Relaxed structures from a DFT study of these cases:
- an O vacancy with added 2 F near the interface of monoclinic HfO2(001) on amorphous SiO2
- an O vacancy near the interface of monoclinic HfO2(001) on amorphous SiO2

They can include metastable forms and reference structures, such as a clean host or a free molecule. Learned potentials proposed many of the starting structures, and made any amorphous part.

A periodic cell (F2Hf50O177Si39, charge +2), relaxed in r2SCAN:
268
Lattice="11.4649 0 0 0.1224 11.5557 0 0 0 26.6217" pbc="T T T"
O 10.502 1.829 0.105
O 0.543 4.079 0.057
O 2.881 8.642 0.11
O 7.942 8.83 0.129
O 3.461 11.313 0.096
O 1.177 6.733 0.198
O 6.14 4.14 0.282
O 2.786 2.277 0.53
O 0.582 9.304 0.511
O 7.446 0.254 0.644
O 9.654 5.274 0.559
Hf 5.653 11.391 0.717
O 5.432 6.96 0.808
Hf 3.506 6.775 1.011
Hf 9.992 8.998 0.99
Hf 0.785 2.224 1.224
Hf 7.754 4.482 1.232
Hf 9.148 0.773 1.409
Hf 4.711 3.18 1.399
Hf 0.132 5.569 1.593
Hf 2.407 10.098 1.564
O 3.591 4.872 1.748
Hf 6.827 7.962 1.683
O 1.183 0.298 1.78
O 8.294 2.67 1.783
O 5.859 9.7 1.889
O 10.637 7.342 2.01
O 5.478 1.432 2.371
O 10.141 10.671 2.416
O 7.761 6.143 2.473
O 0.918 3.763 2.551
O 3.297 8.35 2.58
O 10.807 1.739 2.739
O 8.612 8.654 2.731
O 6.296 4.013 2.811
O 1.707 6.283 2.801
O 3.881 10.964 2.764
O 8.16 0.552 3.298
O 3.568 2.852 3.255
O 10.364 5.12 3.272
O 1.277 9.739 3.316
O 5.912 7.574 3.512
Hf 7.142 2.281 3.686
Hf 2.619 4.609 3.701
Hf 9.501 6.964 3.727
Hf 4.849 9.338 3.749
Hf 0.334 11.55 3.668
Hf 3.979 1.041 4.038
Hf 8.677 10.286 4.109
Hf 10.858 3.332 4.163
Hf 6.334 5.671 4.179
Hf 1.775 7.92 4.152
O 1.941 0.798 4.394
O 8.849 3.049 4.487
O 4.327 5.404 4.456
O 6.66 10.03 4.458
O 11.233 7.59 4.555
O 5.876 1.304 5.044
O 1.315 3.62 5.105
O 8.24 5.909 5.137
O 10.559 10.529 5.07
O 3.659 8.246 5.164
O 11.144 1.447 5.337
O 4.377 10.723 5.347
O 6.596 3.772 5.38
O 2.057 6.054 5.401
O 8.947 8.371 5.386
O 3.6 2.013 5.928
O 8.286 11.267 5.948
O 10.505 4.288 6.016
O 1.383 8.886 6.02
O 5.969 6.567 6.066
Hf 1.59 1.732 6.28
Hf 6.291 10.947 6.303
Hf 8.478 4.039 6.357
Hf 3.937 6.356 6.353
Hf 10.844 8.586 6.371
Hf 9.905 0.396 6.72
Hf 5.327 2.738 6.711
Hf 3.134 9.675 6.742
Hf 0.778 5.035 6.784
Hf 7.717 7.324 6.811
O 2.093 11.425 7.007
O 8.926 2.196 7.113
O 4.352 4.519 7.115
O 6.714 9.102 7.107
O 11.205 6.751 7.155
O 6.208 1.036 7.668
O 1.66 3.322 7.721
O 10.894 10.253 7.677
O 8.585 5.622 7.807
O 4.012 7.94 7.766
O 4.794 10.521 7.935
O 0.078 1.286 7.952
O 7.001 3.62 7.995
O 2.438 5.915 8.008
O 9.346 8.178 8.057
O 8.837 0.069 8.552
O 4.311 2.449 8.563
O 2.171 9.415 8.6
O 11.237 4.713 8.733
O 6.672 7.022 8.709
Hf 7.879 1.853 8.9
Hf 3.325 4.205 8.936
Hf 5.681 8.798 8.948
Hf 1.077 11.119 8.882
Hf 10.263 6.488 9.107
Hf 4.692 0.595 9.29
Hf 0.131 2.835 9.385
Hf 7.095 5.183 9.445
Hf 2.508 7.559 9.369
Hf 9.39 9.814 9.373
O 2.683 0.363 9.612
O 0.496 7.513 9.574
O 7.396 9.541 9.74
O 9.6 2.473 9.829
O 5.052 4.914 9.87
O 11.271 10.113 10.243
O 6.575 0.829 10.281
O 2.022 3.212 10.311
O 8.935 5.352 10.444
O 4.449 7.735 10.425
O 0.449 0.953 10.544
O 7.295 3.276 10.539
O 5.133 10.227 10.516
O 2.744 5.655 10.619
O 9.643 7.886 10.771
O 4.294 1.599 11.102
O 2.14 8.712 11.135
O 8.975 10.921 11.183
F 0.065 5.948 11.308
O 11.266 3.496 11.427
Hf 2.293 1.194 11.54
Hf 9.211 3.583 11.609
Hf 4.67 5.92 11.648
O 6.676 6.102 11.56
Hf 0.111 8.24 11.649
Hf 7.053 10.477 11.607
Hf 6.098 2.212 11.811
Hf 1.506 4.559 11.867
Hf 3.929 9.396 11.922
Hf 10.76 11.53 11.878
O 2.948 11.029 12.205
Hf 8.37 7.039 12.331
O 7.442 8.734 12.383
O 4.928 3.872 12.522
O 11.037 9.806 12.712
O 9.607 1.603 12.829
O 7.158 0.678 12.894
O 2.472 2.878 12.86
O 1.436 7.373 12.928
O 7.611 3.076 13.049
O 9.415 4.925 13.089
O 4.112 7.649 13.071
O 5.408 10.512 13.096
O 0.727 0.643 13.167
O 3.05 5.441 13.216
O 10.436 7.18 13.338
O 4.726 1.59 13.632
Si 3.926 3.077 13.567
Si 8.218 1.694 13.671
F 0.44 4.968 13.708
Si 2.765 6.966 13.73
Si 10.438 5.71 14.038
Si 5.014 0.049 14.274
O 1.64 9.854 14.345
O 8.168 6.864 14.388
Si 0.863 11.309 14.515
O 10.804 11.021 15.046
O 3.812 3.555 15.06
O 3.897 11.056 15.104
O 8.177 1.687 15.287
O 2.465 7.45 15.253
O 6.138 0.235 15.399
O 8.991 9.107 15.527
O 10.45 5.325 15.594
Si 1.656 8.828 15.625
O 1.521 0.474 15.759
Si 8.273 7.665 15.79
O 0.094 8.642 15.985
Si 10.374 9.772 16.011
Si 6.861 1.399 16.25
O 5.953 2.748 16.383
O 6.809 7.849 16.413
Si 2.904 11.185 16.365
Si 4.579 3.622 16.48
O 4.783 5.202 16.731
O 2.434 9.676 16.781
O 9.097 6.911 16.991
Si 10.298 5.847 17.142
O 10.222 10.343 17.494
O 3.467 0.404 17.586
O 3.535 3.044 17.554
O 0.222 6.538 17.578
O 7.179 0.821 17.719
O 4.613 7.734 17.664
Si 6.125 8.332 17.793
Si 4.25 6.168 17.928
O 6.369 9.917 17.854
O 2.68 5.997 18.172
O 10.033 4.708 18.291
Si 3.109 1.758 18.419
O 1.533 1.749 18.735
Si 7.042 11.106 18.727
Si 1.256 6.369 18.808
Si 10.079 10.612 19.072
O 5.071 5.655 19.223
O 6.706 7.715 19.191
O 10.778 0.392 19.433
O 8.485 10.734 19.381
O 1.361 7.739 19.635
O 4.017 1.786 19.736
Si 10.749 4.398 19.755
O 0.699 5.19 19.763
Si 0.407 1.487 19.877
O 10.767 9.399 19.904
O 5.941 11.385 19.872
O 11.033 2.846 20.039
Si 6.199 6.445 20.059
O 7.449 5.488 20.36
Si 0.745 8.941 20.493
O 1.835 10.15 20.466
Si 4.843 0.802 20.711
O 9.85 4.89 21.009
O 1.194 1.018 21.235
O 5.486 6.819 21.481
O 3.694 0.014 21.577
O 5.883 1.698 21.551
Si 8.369 5.028 21.605
Si 2.213 11.255 21.605
O 5.235 4.189 21.983
O 0.552 8.497 22.048
O 7.774 3.607 22.177
Si 6.274 3.008 22.386
Si 5.046 5.695 22.558
O 8.32 6.186 22.766
O 1.728 10.618 23.043
O 3.556 5.833 23.115
Si 0.763 9.336 23.409
O 6.074 2.513 23.93
O 5.994 5.809 23.872
Si 7.381 6.581 24.038
O 10.795 9.795 23.992
O 10.128 0.689 24.34
O 7.093 8.145 24.299
O 11.267 2.969 24.414
O 1.692 4.725 24.366
O 8.284 10.389 24.507
O 3.552 1.431 24.604
Si 3.212 5.184 24.562
O 1.358 8.396 24.589
O 10.674 5.469 24.771
Si 9.81 10.754 24.808
Si 4.819 2.446 24.915
O 4.112 3.893 24.97
Si 0.327 4.352 25.067
Si 11.102 1.599 25.203
Si 7.276 9.402 25.311
O 8.108 6.006 25.387
O 1.135 1.05 25.677
O 3.427 6.228 25.738
O 5.956 10.207 25.744
Si 9.669 6.187 25.803
Si 2.765 1.081 25.98
O 10.129 7.699 26.022
Si 1.39 8.221 26.183
O 5.229 1.834 26.389
O 9.951 10.762 26.441

A periodic cell (F2Hf50O177Si39, charge +3, net moment 1 μB), relaxed in r2SCAN:
268
Lattice="11.4649 0 0 0.1224 11.5557 0 0 0 26.6217" pbc="T T T"
O 10.512 1.837 0.122
O 0.542 4.072 0.058
O 2.857 8.639 0.108
O 7.947 8.829 0.148
O 3.425 11.299 0.073
O 1.163 6.732 0.212
O 6.172 4.151 0.292
O 2.777 2.261 0.511
O 9.657 5.277 0.545
O 0.562 9.319 0.493
O 7.377 0.314 0.688
O 5.444 6.993 0.784
Hf 5.479 11.384 0.812
Hf 3.525 6.765 0.944
Hf 9.991 8.976 0.994
Hf 0.808 2.227 1.213
Hf 7.781 4.46 1.229
Hf 9.23 0.766 1.447
Hf 4.74 3.199 1.357
Hf 0.144 5.565 1.579
Hf 2.365 10.073 1.559
O 3.6 4.87 1.736
Hf 6.838 7.938 1.684
O 1.177 0.291 1.792
O 8.295 2.619 1.778
O 5.885 9.684 1.907
O 10.639 7.332 2.015
O 5.514 1.418 2.343
O 10.171 10.657 2.447
O 7.767 6.127 2.472
O 0.927 3.742 2.554
O 3.292 8.359 2.583
O 10.796 1.717 2.739
O 8.629 8.645 2.744
O 3.93 10.984 2.678
O 6.317 3.988 2.813
O 1.7 6.264 2.819
O 3.595 2.833 3.235
O 8.158 0.518 3.28
O 10.362 5.099 3.264
O 1.288 9.731 3.333
O 5.917 7.557 3.521
Hf 7.161 2.262 3.679
Hf 2.639 4.596 3.682
Hf 9.514 6.949 3.726
Hf 4.857 9.313 3.735
Hf 0.347 11.534 3.687
Hf 3.987 1.035 4.03
Hf 8.688 10.263 4.122
Hf 10.873 3.324 4.158
Hf 6.349 5.653 4.169
Hf 1.789 7.898 4.153
O 1.965 0.773 4.401
O 8.866 3.014 4.495
O 4.343 5.379 4.457
O 6.671 10.011 4.469
O 11.242 7.584 4.562
O 5.881 1.286 5.032
O 1.332 3.599 5.101
O 8.25 5.892 5.132
O 10.575 10.509 5.106
O 3.672 8.222 5.168
O 11.164 1.427 5.343
O 4.372 10.7 5.329
O 6.615 3.751 5.381
O 2.072 6.036 5.4
O 8.956 8.361 5.39
O 3.616 1.997 5.926
O 8.298 11.275 5.95
O 10.519 4.283 6.001
O 1.401 8.863 6.041
O 5.982 6.552 6.065
Hf 1.608 1.716 6.282
Hf 8.494 4.025 6.348
Hf 3.955 6.338 6.34
Hf 6.299 10.938 6.292
Hf 10.859 8.578 6.374
Hf 9.923 0.38 6.739
Hf 5.344 2.724 6.704
Hf 3.149 9.651 6.747
Hf 0.793 5.018 6.766
Hf 7.721 7.321 6.795
O 2.103 11.399 7.026
O 8.976 2.197 7.147
O 4.368 4.503 7.116
O 11.213 6.733 7.147
O 6.726 9.1 7.115
O 6.229 1.028 7.668
O 1.674 3.312 7.716
O 10.925 10.234 7.732
O 8.592 5.623 7.789
O 4.031 7.919 7.769
O 4.806 10.513 7.935
O 0.101 1.27 7.963
O 7.026 3.608 7.993
O 2.45 5.897 8
O 9.356 8.182 8.05
O 8.846 0.047 8.556
O 4.333 2.439 8.562
O 11.228 4.689 8.717
O 6.691 7.024 8.711
O 2.212 9.395 8.656
Hf 7.902 1.843 8.908
Hf 3.342 4.184 8.927
Hf 1.113 11.094 8.887
Hf 5.702 8.796 8.951
Hf 10.25 6.471 9.061
Hf 4.716 0.589 9.283
Hf 2.544 7.509 9.348
Hf 0.137 2.829 9.377
Hf 7.112 5.178 9.428
Hf 9.393 9.798 9.394
O 2.701 0.373 9.606
O 0.508 7.477 9.573
O 7.413 9.548 9.762
O 9.623 2.383 9.912
O 5.072 4.911 9.864
O 6.589 0.833 10.286
O 2.026 3.187 10.299
O 11.285 10.058 10.327
O 8.965 5.311 10.395
O 4.453 7.737 10.428
O 0.46 0.938 10.536
O 7.313 3.281 10.536
O 5.156 10.23 10.53
O 2.761 5.631 10.606
O 9.627 7.859 10.744
O 4.313 1.593 11.102
O 2.143 8.656 11.167
O 8.998 10.973 11.19
F 0.103 5.935 11.33
O 11.279 3.486 11.434
Hf 2.332 1.175 11.53
Hf 9.213 3.629 11.614
Hf 4.702 5.915 11.636
O 6.705 6.109 11.557
Hf 0.088 8.137 11.575
Hf 7.075 10.516 11.62
Hf 6.107 2.233 11.808
Hf 10.601 0.19 11.872
Hf 1.533 4.521 11.863
Hf 3.982 9.414 11.951
O 2.935 11.001 12.19
Hf 8.349 7.072 12.402
O 7.47 8.788 12.417
O 4.929 3.886 12.516
O 11.07 9.873 12.538
O 1.555 7.472 12.831
O 7.176 0.719 12.903
O 9.607 1.68 12.906
O 2.487 2.869 12.854
O 7.601 3.128 13.055
O 9.457 4.962 13.091
O 4.185 7.653 13.09
O 5.413 10.54 13.112
O 0.723 0.657 13.162
O 3.061 5.457 13.195
O 10.463 7.23 13.284
O 4.748 1.616 13.625
Si 3.936 3.091 13.572
Si 8.19 1.757 13.712
F 0.488 5.056 13.696
Si 2.826 6.979 13.714
Si 10.473 5.776 14.03
Si 4.997 0.08 14.288
O 1.607 9.837 14.307
O 8.134 6.858 14.399
Si 0.84 11.289 14.489
O 10.742 10.929 14.871
O 3.792 3.566 15.06
O 3.824 11.143 15.064
O 2.42 7.436 15.213
O 8.137 1.727 15.32
O 6.107 0.252 15.421
O 8.954 9.08 15.547
O 10.499 5.419 15.588
Si 1.635 8.824 15.603
O 1.415 0.424 15.786
Si 8.222 7.639 15.811
O 11.539 8.648 15.967
Si 10.339 9.762 15.977
Si 6.821 1.421 16.283
O 5.914 2.768 16.401
O 6.758 7.839 16.421
Si 2.858 11.194 16.36
Si 4.541 3.643 16.494
O 4.736 5.224 16.73
O 2.443 9.661 16.739
O 9.04 6.882 17.008
Si 10.289 5.874 17.159
O 10.249 10.446 17.415
O 3.421 0.415 17.57
O 3.494 3.055 17.557
O 0.171 6.615 17.644
O 7.142 0.837 17.742
O 4.567 7.754 17.671
Si 6.084 8.341 17.798
O 6.336 9.928 17.839
Si 4.209 6.188 17.936
O 2.636 6.015 18.16
O 10.044 4.697 18.271
Si 3.089 1.764 18.428
Si 7.026 11.097 18.727
O 1.52 1.756 18.762
Si 1.234 6.388 18.845
Si 10.087 10.627 19.016
O 5.034 5.668 19.223
O 6.667 7.73 19.195
O 8.489 10.709 19.321
O 10.765 0.398 19.441
O 4.034 1.77 19.716
O 1.379 7.728 19.711
Si 10.733 4.4 19.754
O 0.687 5.183 19.769
O 10.783 9.39 19.801
Si 0.388 1.495 19.899
O 5.945 11.358 19.895
O 11.007 2.849 20.056
Si 6.168 6.453 20.059
O 7.42 5.494 20.352
Si 0.724 8.961 20.496
O 1.819 10.165 20.481
Si 4.847 0.796 20.713
O 9.825 4.914 20.992
O 1.173 1.026 21.258
O 5.893 1.699 21.54
O 5.462 6.818 21.485
O 3.685 0.029 21.581
Si 8.347 5.05 21.598
Si 2.205 11.268 21.619
O 5.232 4.178 21.979
O 0.455 8.572 22.056
O 7.769 3.626 22.185
Si 6.276 3.005 22.385
Si 5.034 5.682 22.555
O 8.293 6.221 22.752
O 3.542 5.798 23.107
O 1.73 10.627 23.062
Si 0.746 9.362 23.431
O 6.072 2.491 23.925
O 5.982 5.802 23.869
Si 7.358 6.593 24.035
O 10.819 9.841 24.097
O 7.028 8.15 24.338
O 10.07 0.719 24.373
O 11.229 2.986 24.417
O 1.71 4.672 24.373
O 8.273 10.37 24.512
O 3.539 1.416 24.575
Si 3.225 5.16 24.564
O 1.346 8.381 24.579
O 10.7 5.495 24.769
Si 9.776 10.784 24.844
Si 4.815 2.419 24.906
O 4.128 3.872 24.997
Si 0.331 4.357 25.062
Si 11.083 1.618 25.202
Si 7.27 9.399 25.339
O 8.117 6.024 25.368
O 1.114 1.049 25.659
O 3.446 6.222 25.711
Si 9.675 6.197 25.788
O 6.007 10.276 25.835
Si 2.747 1.08 25.943
O 10.132 7.709 26.028
Si 1.365 8.208 26.175
O 5.199 1.804 26.39
O 9.846 10.817 26.498

A periodic cell (F2Hf50O177Si39, charge +4), relaxed in r2SCAN:
268
Lattice="11.4649 0 0 0.1224 11.5557 0 0 0 26.6217" pbc="T T T"
O 10.518 1.807 0.1
O 0.553 4.069 0.053
O 2.885 8.626 0.129
O 7.951 8.816 0.13
O 3.48 11.301 0.101
O 1.162 6.735 0.171
O 6.136 4.109 0.259
O 2.802 2.256 0.542
O 0.582 9.299 0.496
O 7.449 0.244 0.65
O 9.663 5.25 0.563
Hf 5.642 11.372 0.741
O 5.409 6.913 0.844
Hf 9.995 8.979 0.994
Hf 3.476 6.76 1.071
Hf 0.796 2.207 1.217
Hf 7.757 4.464 1.212
Hf 9.172 0.756 1.407
Hf 4.705 3.159 1.412
Hf 0.132 5.546 1.591
Hf 2.414 10.087 1.575
Hf 6.828 7.937 1.675
O 1.194 0.282 1.786
O 8.289 2.646 1.756
O 3.587 4.838 1.754
O 5.859 9.672 1.885
O 10.65 7.326 2.005
O 5.487 1.406 2.372
O 10.152 10.649 2.416
O 7.768 6.12 2.457
O 0.927 3.744 2.55
O 3.306 8.337 2.597
O 10.811 1.719 2.73
O 8.613 8.633 2.723
O 6.302 3.992 2.791
O 1.733 6.276 2.776
O 3.897 10.946 2.767
O 8.174 0.536 3.293
O 3.585 2.828 3.279
O 10.383 5.106 3.27
O 1.287 9.721 3.325
O 5.931 7.56 3.516
Hf 7.144 2.257 3.677
Hf 2.622 4.585 3.703
Hf 9.509 6.947 3.721
Hf 0.339 11.53 3.672
Hf 4.858 9.316 3.762
Hf 3.982 1.012 4.055
Hf 8.682 10.267 4.108
Hf 10.868 3.307 4.157
Hf 6.344 5.646 4.163
Hf 1.782 7.902 4.166
O 1.95 0.765 4.41
O 4.334 5.397 4.436
O 8.855 3.037 4.465
O 6.665 10.024 4.452
O 11.241 7.583 4.551
O 5.883 1.283 5.043
O 1.325 3.584 5.109
O 8.245 5.892 5.118
O 10.572 10.504 5.075
O 3.668 8.222 5.177
O 11.152 1.426 5.33
O 6.598 3.75 5.361
O 2.06 6.024 5.385
O 8.949 8.355 5.373
O 4.375 10.687 5.367
O 8.296 11.245 5.946
O 3.61 1.959 5.962
O 10.51 4.269 6.004
O 5.976 6.536 6.061
O 1.4 8.837 6.064
Hf 1.598 1.691 6.292
Hf 8.483 4.025 6.333
Hf 3.95 6.336 6.334
Hf 6.297 10.935 6.302
Hf 10.849 8.576 6.367
Hf 9.918 0.384 6.715
Hf 5.341 2.72 6.705
Hf 0.78 5.004 6.766
Hf 7.716 7.319 6.789
Hf 3.145 9.639 6.783
O 2.079 11.362 7.024
O 8.939 2.186 7.099
O 4.335 4.489 7.094
O 11.208 6.727 7.138
O 6.7 9.082 7.095
O 6.219 1.02 7.666
O 1.675 3.301 7.721
O 10.909 10.238 7.691
O 8.59 5.62 7.777
O 4.015 7.896 7.778
O 0.091 1.266 7.95
O 4.801 10.504 7.949
O 7.016 3.614 7.973
O 2.432 5.9 7.99
O 9.353 8.176 8.034
O 8.846 0.069 8.536
O 4.37 2.457 8.593
O 11.258 4.702 8.727
O 6.686 7.024 8.709
O 2.246 9.387 8.76
Hf 7.892 1.854 8.887
Hf 3.332 4.165 8.919
Hf 5.689 8.789 8.948
Hf 1.099 11.081 8.903
Hf 10.256 6.471 9.053
Hf 4.704 0.586 9.289
Hf 9.399 9.825 9.341
Hf 0.138 2.81 9.373
Hf 7.125 5.176 9.414
Hf 2.492 7.447 9.352
O 2.688 0.425 9.568
O 0.483 7.505 9.594
O 7.41 9.561 9.711
O 9.611 2.454 9.832
O 5.071 4.933 9.835
O 6.595 0.843 10.278
O 2.038 3.152 10.309
O 11.28 10.065 10.274
O 8.975 5.314 10.383
O 4.398 7.769 10.45
O 0.451 0.927 10.546
O 7.297 3.287 10.524
O 5.178 10.239 10.521
O 2.762 5.595 10.575
O 9.575 7.865 10.758
O 4.312 1.532 11.143
O 8.998 10.944 11.149
O 11.27 3.521 11.409
F 0.236 6.02 11.441
Hf 2.307 1.155 11.53
O 6.692 6.093 11.545
O 2.126 8.391 11.496
Hf 9.211 3.601 11.593
Hf 4.699 5.9 11.599
Hf 11.37 8.259 11.644
Hf 7.095 10.519 11.58
Hf 6.112 2.223 11.804
Hf 1.527 4.485 11.856
Hf 10.763 11.547 11.902
Hf 4.072 9.439 11.982
O 2.848 10.887 12.045
Hf 8.304 7.058 12.414
O 7.391 8.765 12.369
O 4.905 3.886 12.493
O 1.686 7.756 12.745
O 10.955 9.816 12.748
O 9.618 1.618 12.837
O 7.173 0.696 12.892
O 2.49 2.858 12.875
O 7.621 3.094 13.035
O 9.43 4.963 13.059
O 2.99 5.534 13.144
O 4.258 7.668 13.137
O 5.409 10.562 13.108
O 0.754 0.655 13.173
O 10.466 7.204 13.321
Si 3.945 3.079 13.575
O 4.756 1.617 13.662
Si 8.227 1.718 13.678
F 0.482 5.018 13.715
Si 2.891 7.032 13.719
Si 10.464 5.73 14.014
Si 5.03 0.083 14.313
O 8.082 6.898 14.397
O 1.603 9.905 14.358
Si 0.844 11.36 14.549
O 3.849 3.658 15.03
O 3.876 11.098 15.088
O 10.775 11.081 15.056
O 2.318 7.456 15.154
O 8.173 1.715 15.291
O 6.153 0.239 15.429
O 8.957 9.138 15.488
O 10.425 5.359 15.568
Si 1.6 8.87 15.62
O 1.509 0.494 15.8
Si 8.234 7.699 15.793
O 11.513 8.697 15.998
Si 10.321 9.819 16.003
Si 6.867 1.425 16.27
O 5.942 2.763 16.374
O 6.786 7.904 16.44
Si 2.9 11.191 16.377
Si 4.579 3.652 16.48
O 4.796 5.219 16.779
O 2.446 9.664 16.76
O 9.084 6.95 16.973
Si 10.279 5.878 17.12
O 3.504 3.034 17.499
O 0.213 6.56 17.542
O 10.141 10.376 17.487
O 3.468 0.395 17.601
O 7.18 0.855 17.739
O 4.59 7.759 17.674
Si 6.096 8.373 17.818
O 6.328 9.962 17.874
Si 4.238 6.194 17.96
O 2.663 6.013 18.155
O 10.009 4.742 18.268
Si 3.096 1.768 18.404
O 1.522 1.747 18.723
Si 7.019 11.142 18.747
Si 1.236 6.389 18.784
Si 10.039 10.634 19.073
O 6.676 7.763 19.217
O 5.033 5.706 19.276
O 10.753 0.41 19.412
O 8.453 10.755 19.409
O 1.339 7.766 19.602
O 4.003 1.832 19.721
Si 10.726 4.425 19.729
O 0.674 5.218 19.742
Si 0.381 1.51 19.853
O 10.746 9.424 19.891
O 5.918 11.429 19.886
O 11.012 2.87 19.998
Si 6.181 6.494 20.092
O 7.432 5.534 20.374
Si 0.725 8.957 20.475
O 1.808 10.173 20.452
Si 4.809 0.844 20.71
O 9.835 4.906 20.993
O 1.146 1.034 21.224
O 5.487 6.861 21.527
O 3.652 0.055 21.564
O 5.836 1.727 21.577
Si 8.36 5.043 21.599
Si 2.178 11.279 21.591
O 5.22 4.221 22.001
O 0.542 8.505 22.03
O 7.761 3.618 22.158
Si 6.262 3.037 22.388
Si 5.04 5.724 22.583
O 8.32 6.174 22.791
O 1.699 10.638 23.032
O 3.553 5.867 23.152
Si 0.762 9.336 23.392
O 6.088 2.554 23.944
O 5.982 5.81 23.907
O 10.795 9.757 24.01
Si 7.379 6.567 24.054
O 10.151 0.664 24.333
O 7.097 8.134 24.311
O 11.275 2.951 24.409
O 1.68 4.724 24.354
O 8.286 10.384 24.505
O 3.581 1.429 24.616
Si 3.194 5.179 24.57
O 1.388 8.407 24.572
O 10.662 5.449 24.769
Si 9.815 10.738 24.798
Si 4.836 2.46 24.922
O 4.094 3.894 24.995
Si 0.32 4.336 25.06
Si 11.119 1.579 25.195
Si 7.287 9.392 25.31
O 8.096 5.992 25.416
O 1.154 1.042 25.681
O 3.369 6.203 25.785
Si 9.665 6.163 25.806
O 5.975 10.208 25.758
Si 2.782 1.069 25.982
O 10.125 7.677 26.024
Si 1.405 8.227 26.162
O 5.247 1.834 26.397
O 9.937 10.75 26.442
